{"compound": "CoPtAl", "space_group": "Cmcm", "method": "Meep, on r²SCAN", "wire-grid extinction ratio at 365 nm [dB]": 23.4, "wire-grid transmittance at 365 nm [%]": 65}
{"compound": "InCdSbTe", "space_group": "R3m, #160", "method": "Meep, on r²SCAN+rVV10 with the gap of HSE06", "wire-grid extinction ratio at 365 nm [dB]": 23.8, "wire-grid transmittance at 365 nm [%]": 68}
{"compound": "scandium ruthenium germanide ScRuGe", "space_group": "P-62m, #189", "method": "Meep, on r²SCAN", "wire-grid extinction ratio at 365 nm [dB]": 37.4, "wire-grid transmittance at 365 nm [%]": 65}
{"compound": "lanthanum bismuth telluride La2BiTe", "space_group": "I41/amd, #141", "method": "Meep, on r²SCAN+rVV10", "wire-grid extinction ratio at 365 nm [dB]": 21.6, "wire-grid transmittance at 365 nm [%]": 68}
{"compound": "lithium strontium antimonide LiSrSb2", "space_group": "Pnma, #62", "method": "Meep, on r²SCAN+rVV10", "wire-grid extinction ratio at 365 nm [dB]": 25.8, "wire-grid transmittance at 365 nm [%]": 66}
{"compound": "TaSiAs", "space_group": "P4/nmm, #129", "system": "gap: HSE06, wavelength: 365, period: 100, width: 30, height: 150", "method": "Meep, on PBEsol", "wire-grid extinction ratio at 365 nm [dB]": 45.3, "wire-grid transmittance at 365 nm [%]": 61}
{"compound": "bismuth nickel oxide Bi2NiO6", "space_group": "P42/mnm, #136", "method": "Meep, on r²SCAN+U with the gap of HSE06", "wire-grid extinction ratio at 365 nm [dB]": 9.9, "wire-grid transmittance at 365 nm [%]": 75}
{"compound": "scandium gallium nitride Sc6Ga2N", "space_group": "Fm-3m, #225", "method": "Meep, on r²SCAN", "wire-grid extinction ratio at 365 nm [dB]": 17.7, "wire-grid transmittance at 365 nm [%]": 63}